Calculated properties

compound & symmetry & case & expt. & functional & remark & work function φ [eV] \\
\hline
InBi & P4/nmm, tetragonal & (100) surface, 7.4 Å thick film & - & PBE & - & 4.0 \\
TaOs$_2$Al & Fm$\bar{3}$m, cubic & (110) surface, 6.5 Å thick film & - & PBE & - & 4.7 \\
In$_2$AsSb & R$\bar{3}$m, rhombohedral & (11$\bar{2}$0) surface, 8.3 Å thick film & - & PBE & - & 4.6 \\
Heusler Ru$_2$FeSn & - & (110) surface, 4.3 Å thick film & - & PBEsol & - & 4.7 \\
hcp Ru & P63/mmc & (10-10) surface, 14.1 Å film & work function = 4.6 eV (single crystal, (10-10) face, recommended from several methods) & PBEsol & - & 4.7 \\
PdAuSn8 & C222 & (010) surface, 17.6 Å film & - & PBEsol & - & 4.1 \\
Sb$_2$S$_3$ & - & Cd$_{Sb}$ (5-fold site) in a sheet, doped with 25% cadmium & - & LDA & doubtful & 5.5 \\
rock-salt TaC & - & (110) surface, 9.5 Å thick film & TaC (Fm-3m): work function = 3.7 eV (in vacuum, approximate) & PBE & - & 4.0 \\
BiSbTe$_3$ & - & Te$_{Bi}$ (q = 0) in a sheet, 20-site supercell & - & PBE & doubtful & 4.8 \\
TaAs & I41md & (110) surface, 7.3 Å film & - & r²SCAN & - & 4.2 \\
Ru$_3$Co$_4$ & C2/m, monoclinic & (100) surface, 4.1 Å thick film & - & LDA & - & 5.2 \\
TiOCl & Pmmn & sheet, 2 layers & - & r²SCAN+rVV10 & doubtful & 5.1 \\